Calculated properties

| crystal | space group | case | functional | remark | result |
|---|---|---|---|---|---|
| cubic Sc2O3 | Ia-3 | F on O's site next to a vacancy of O, charge -1, atom: O with 4 Sc at 2.03 to 2.12 Å, 4.6 Å from the defect | PBEsol ΔSCF on r2SCAN geometries | such values missed their lab check | O 1s core-level shift (CLS) referenced to the ideal bulk crystal -0.38 eV |
| CH3CH(CH3)NC(CH3)NC(CH3)CH3 adsorbed on Al/Cu-terminated θ-CuAl2(101) | - | - | optB88-vdW//rev-vdW-DF2 | the same calculation in rev-vdW-DF2 missed its lab check | chemisorption or physisorption energy (negative if bound) -2.37 eV; E_form (ref. CH4(g), NH3(g), H2(g)) 5.41 eV |